BeO (F-43m), +3% biaxial strain in the (001) plane by HSE06+BSE -> electron–hole binding energy of the lowest direct excitonic state 0.605 eV, photon energy of the first optically allowed exciton resonance 8.297 eV, refractive index at λ = 589 nm from the Bethe–Salpeter equation 1.830 [expt.: unstrained BeO (P63mc): refractive index = 1.73; unstrained BeO (wurtzite, P63mc): exciton binding energy = 175 meV]
Mg₂ZrO₄ (Pbam) by HSE06+BSE -> electron–hole binding energy of the lowest direct excitonic state 0.734 eV, photon energy of the first optically allowed exciton resonance 4.902 eV, refractive index at λ = 589 nm from the Bethe–Salpeter equation 1.970